* Co diffusion along the coincidence interface between Ru (0001) and the Ti-terminated (111) face of TiN, matched at 16:13 surface cells, rotated by 13.9°, TiN strained by 0.3% and 0.3%: GGA-PBEsol (remark: the same calculation in r2SCAN missed its lab check; an idealized interface) migration energy of the substitutional cobalt–ruthenium vacancy complex along [2-1-10] 2.52 eV, migration energy of the substitutional cobalt–ruthenium vacancy complex along [01-10] 2.52 eV, Co interstitial(cy) migration barrier along [2-1-10] 1.91 eV, Co interstitial(cy) migration barrier along [01-10] 1.91 eV
* bulk diffusion of Co in Ru: RPBE (remark: the same calculation in r2SCAN missed its lab check) migration energy of the Co–vacancy pair on Ru sites 1.95 eV